The recoil ejection of AsS from the surface of GaAs(100)-(2×2), ending in As-S pairs (kick along the outward normal to the group AsS as a whole with ligands that it shared with its neighbours, which has 2 As-Ga and 2 S-Ga bonds to the surface and whose As is outermost, 1.28 nm² cell at 0 K) was studied in RPBE on r2SCAN geometries (remark: not checked against measurements), where its frozen-geometry removal energy E_rem of neutral AsS equals 5.83 eV. Pca2₁ Hf0.75Zr0.25O2 with 12.5% Y on cation sites, compensated by vacancies on 3.12% of O sites (no applied stress, random alloy modelled by one Hf21Zr7Y4O62 SQS, single-domain, axis convention: 1 the longest axis, 3 parallel to P on the fluorite-referenced branch) was studied in HSE06 (remark: not checked against measurements), where its e33 equals -0.53 C/m², its e31 equals -0.36 C/m², its e32 equals -0.96 C/m², its e15 equals 0.12 C/m² and its e24 equals 0.61 C/m². An N atom (in C7H12NOZr; bonded to 2 C and Zr) of the adsorbed product of the step O-Zr(C5H5)(NMe2)2* + H2O → O-Zr(C5H5)(NMe2)(OH)* + HNMe2 (earlier: ZrCp(NMe2)3 binds at O-H and loses NMe2 as HNMe2) on amorphous Ta2O5 surface at a coverage of 4.7 OH per nm² (adsorbate coverage of 0.79 per nm²) was studied in HSE06 ΔSCF on r2SCAN+rVV10 geometries (remark: its lab check passed, but had no case like this; one small patch, and a learned potential made the glass; the surface is metastable, as it has a lower form; the product may have lower forms), where its N 1s binding energy (referenced to the vacuum level of the adsorbate-free surface, calibrated to one measured line) equals 402.64 eV. An In atom (bonded to 6 O; 3.64 Å from the defect) at interstitial H (charge +1; as a hydroxyl; nearest metals Zn at 2.4 Å, Zn at 2.5 Å, Zn at 2.6 Å, Zn at 2.7 Å and In at 2.7 Å) in a-In-Zn-O (cation ratio In:Zn = 1:2) was studied in r2SCAN (remark: not checked against measurements; a learned potential made the glass; without the cell's charged background, about 0.2 eV higher per unit of positive charge; with the core hole its sign may differ), where its initial-state ΔBE(In 1s) vs. the In mean in the defect-free film equals -0.10 eV and its In 1s BE shift (initial state only, same atom, defective minus pristine) equals 0.01 eV. Si on the Al site adjacent to Zr on the Al site in α-alumina (charge 0, atom: O with 1 Si at 1.72 Å and 3 Al at 1.89 to 2.13 Å, 1.7 Å from the defect) was studied in r2SCAN, where its O Bader charge q (ground state) equals -1.68 e and its defect-induced change in the Bader charge on oxygen equals -0.01 e. a Si dangling bond (backed by three O) with added SH near the interface of SiO2 on Si0.5Ge0.5(001) strained to Si (at a depth of 3.2 Å in amorphous SiO2 from interface 2) was studied in HISS (remark: one site in one model; shallow levels aren't counted; a lower structure may be missing; its depth differs with its charge), where its equilibrium defect charge state across the full band gap of Si0.5Ge0.5 equals 0.00 e. Within harmonic transition-state theory on RPBE//rev-vdW-DF2, the reaction Ni(dmap)* → Ni(CH3N(CH3)CH2C(CH3)O)* + H* on Al-terminated NiAl(100) (dmap: 1-dimethylamino-2-propoxide) (remark: the barrier may be too low, as DFT didn't follow the whole path) is found to have a log10 of the forward rate coefficient in s⁻¹ at 200 °C of 0.8, a log10 of the forward rate coefficient in s⁻¹ at 300 °C of 3.1, a log10 of the forward rate coefficient in s⁻¹ at 400 °C of 4.8 and a log₁₀(k_−1/s⁻¹), reverse step, per site with θ = 1 for each reacting adsorbate, T = 300 °C of 4.4. The Au interstitial in 4H-silicon carbide (4H polytype, charge +2, spin 1/2, about Cs symmetry, nucleus: C with 3 Si at 1.83 to 1.84 Å and 1 Au at 2.10 Å, with the most spin) was studied in r2SCAN on HSE06 geometries, where its Voronoi spin population of the atom equals 0.333 electrons. the aqueous cleavage of the Si-O bond of Si(C(CH3)3)(OH)2-OSiH3 (a cluster model of a low-k film or a silane's monolayer) by water (extra explicit H2O: 3, medium: pure water, mechanism: associative) was studied in PBE0-D3(BJ)/SMD//B3LYP-D4 (remark: this method missed its lab check; in ωB97M-V/SMD it lies below a neighboring minimum, so is no barrier from that side), where its ΔG_TS1 vs. isolated reactants (Si–O bond making plus 2 H transfers, T = 25 °C) equals 109.2 kJ/mol and its G_rel of transition state 2 (H transfer and Si–O bond rupture, 25 °C, zero at the isolated reactants) equals 112.5 kJ/mol. the gas-phase dissociation Cr(CO)5(CNMe) → Cr(CO)4(CNMe) + CO (CNMe: methyl isocyanide) was studied in r2SCAN-D4//ωB97X-D3(BJ) (remark: not checked against measurements), where its BDE(0 K) equals 1.90 eV. An O atom (bonded to 1 Ti at 1.87 Å and 2 Zr at 2.12 to 2.22 Å; 2.8 Å from the defect's centre; 1.9 Å into the amorphous ZrO2 from the electrode's outer plane) at F on O's site (1.9 Å into the amorphous ZrO2 from the electrode's outer plane) in a stack of TiN(001)/a-ZrO2/TiN(001) stack with 5.2 extra O atoms per nm² was studied in LAK ΔSCF on r2SCAN geometries (remark: atoms' shifts narrowly missed their lab check; one small model of the interface; the oxide's binding energies are probably too high), where its Fermi-level-referenced O 1s binding energy (calibrated with one measured line) equals 530.03 eV. Within r2SCAN ΔSCF on r2SCAN+rVV10 geometries, an O atom (in Cl2MoO2; bonded to Mo, and to Ga of the surface) of reacted MoO2Cl2 (turned into Cl2FMoO2 (with F from the slab, on F and Ga)) on GaN(10-10), with one F on each top Ga and one H on each top N (adsorbate coverage of 1.01 per nm²) (remark: its lab check passed, but had no case like this; other products may be lower) is found to have an O 1s binding energy (referenced to the vacuum level of the adsorbate-free surface, calibrated to one measured line) of 537.02 eV.